Computed values

Q: What does transition-state theory on rev-vdW-DF2//r²SCAN+rVV10 (no better than guessing on published processes) give for the initial uptake of MoO2Cl2 after the inhibitor (dimethylamino)trimethylsilane (100 Pa; a layer with a one-molecule gap in each cell wherever it stays) on bare TiN(100) vs. a-HfO2, σ(OH) = 6.7 nm⁻² (at 10 Pa precursor) (remark: this method missed its lab check on sticking probabilities; first steps on ideal surfaces, not a film's selectivity; one patch of a glass that a learned potential made; this approach missed its lab check on selectivity)?
A: The log10 of the uptake rate on TiN(100) over that on HfO2 (250 °C) is 0.6.